[r²SCAN+rVV10] NiCu₄P₂ (R3̄m): net magnetic moment μ = 0.0 Bohr magnetons per atom
[r²SCAN] ordered Sc₀.₂₅Ga₀.₇₅N (P3m1): maximum local magnetic moment = 0.25 μ_B, magnetic polarization J = 0.01 T, modulus of the electron spin polarization P(EF) = 48 %, energy by which FM order is favored over the best competing order = 7 meV per magnetic atom